isolated system of one neutral sodium atom and one neutral chromium atom, head-on approach along the lowest potential curve found, at the stated c.m. energy
functional: scalar-relativistic MP2
remark: not checked against measurements
distance of closest approach (at 3000 eV): 0.2615 Å

isolated system of one neutral selenium atom and one neutral bromine atom, head-on approach along the lowest potential curve found, at the stated c.m. energy
functional: scalar-relativistic CCSD(T)
remark: not checked against measurements
distance of closest approach (at 1000 eV): 0.612 Å

an isolated pair of neutral Ar and Ba atoms, lowest electronic state found, head-on collision, by centre-of-mass energy
functional: scalar-relativistic Hartree-Fock
remark: not checked against measurements
distance of closest approach (at 1000 eV): 0.602 Å
distance of closest approach (at 3000 eV): 0.4095 Å

isolated system of one neutral vanadium atom and one neutral thallium atom, head-on approach along the lowest potential curve found, at the stated c.m. energy
functional: scalar-relativistic Hartree-Fock
remark: not checked against measurements; lacks spin-orbit coupling, which matters here
distance of closest approach (at 3 eV): 2.111 Å
distance of closest approach (at 10 eV): 1.784 Å
distance of closest approach (at 30 eV): 1.480 Å
distance of closest approach (at 100 eV): 1.157 Å

isolated system of one neutral thallium atom and one neutral bismuth atom, head-on approach along the lowest potential curve found, at the stated c.m. energy
functional: scalar-relativistic PBE0
remark: not checked against measurements; lacks spin-orbit coupling, which matters here
distance of closest approach (at 1 eV): 2.252 Å
distance of closest approach (at 3 eV): 2.106 Å
distance of closest approach (at 10 eV): 1.867 Å
distance of closest approach (at 30 eV): 1.619 Å
distance of closest approach (at 100 eV): 1.338 Å

isolated system of one neutral vanadium atom and one neutral barium atom, head-on approach along the lowest potential curve found, at the stated c.m. energy
functional: scalar-relativistic LDA
remark: not checked against measurements
distance of closest approach (at 1 eV): 1.920 Å
distance of closest approach (at 3 eV): 1.811 Å
distance of closest approach (at 10 eV): 1.615 Å
distance of closest approach (at 30 eV): 1.388 Å
distance of closest approach (at 100 eV): 1.109 Å
distance of closest approach (at 300 eV): 0.861 Å

isolated system of one neutral calcium atom and one neutral cadmium atom, head-on approach along the lowest potential curve found, at the stated c.m. energy
functional: scalar-relativistic Hartree-Fock
remark: not checked against measurements
distance of closest approach (at 1 eV): 2.805 Å
distance of closest approach (at 3 eV): 2.293 Å
distance of closest approach (at 10 eV): 1.810 Å
distance of closest approach (at 30 eV): 1.438 Å
distance of closest approach (at 100 eV): 1.093 Å
distance of closest approach (at 300 eV): 0.828 Å

isolated system of one neutral fluorine atom and one neutral titanium atom, head-on approach along the lowest potential curve found, at the stated c.m. energy
functional: scalar-relativistic Hartree-Fock
remark: not checked against measurements
distance of closest approach (at 1 eV): 1.385 Å
distance of closest approach (at 3 eV): 1.326 Å
distance of closest approach (at 10 eV): 1.194 Å
distance of closest approach (at 30 eV): 1.003 Å
distance of closest approach (at 100 eV): 0.761 Å
distance of closest approach (at 300 eV): 0.572 Å

isolated system of one neutral neon atom and one neutral iron atom, head-on approach along the lowest potential curve found, at the stated c.m. energy
functional: scalar-relativistic CCSD(T)
remark: not checked against measurements
distance of closest approach (at 1000 eV): 0.4041 Å
distance of closest approach (at 3000 eV): 0.2576 Å

isolated system of one neutral neon atom and one neutral sodium atom, head-on approach along the lowest potential curve found, at the stated c.m. energy
functional: scalar-relativistic ωB97M-V
remark: not checked against measurements
distance of closest approach (at 1000 eV): 0.318 Å
distance of closest approach (at 3000 eV): 0.1859 Å

isolated system of one neutral nickel atom and one neutral strontium atom, head-on approach along the lowest potential curve found, at the stated c.m. energy
functional: scalar-relativistic PBE0
remark: not checked against measurements
distance of closest approach (at 1000 eV): 0.592 Å
distance of closest approach (at 3000 eV): 0.412 Å

isolated system of one neutral cobalt atom and one neutral copper atom, head-on approach along the lowest potential curve found, at the stated c.m. energy
functional: scalar-relativistic MP2
remark: not checked against measurements; less sure, as one determinant describes the pair poorly
distance of closest approach (at 10 eV): 1.424 Å
distance of closest approach (at 100 eV): 0.955 Å
distance of closest approach (at 300 eV): 0.736 Å